Calculated properties

Ag2ScAlO4 (P2/m), 3 + 3 superlattice / PBEsol / mean electron effective mass: 0.53 m_e
CdHgC2N4 (P-3m1), 3 + 3 superlattice / MS-PBEl / mean electron effective mass: 0.97 m_e
CdI2-type platinic oxide / r2SCAN+rVV10 / mean electron effective mass: 0.86 m_e
Ga2AsP (Pmc21), 1 + 1 superlattice / r²SCAN (remark: doubtful) / mean electron effective mass: 0.17 m_e